With DFT-r2SCAN, we obtain for tetragonal MnRhIr (P4/mmm, No. 123) an average volume per atom of 13.6 A^3/atom.

With r2SCAN+rVV10, we obtain for orthorhombic NaCdSb (Pnma, No. 62) an average volume per atom of 26.4 A^3/atom.